DFT results

We ran rMS-RPBEl on the (101) facet of CaLaCo4P4 (space group P4/mmm) (14.2-Å-thick slab) (remark: doubtful: it includes the strain energy of another functional's geometry) and found that its surface energy is 1.2 J m⁻².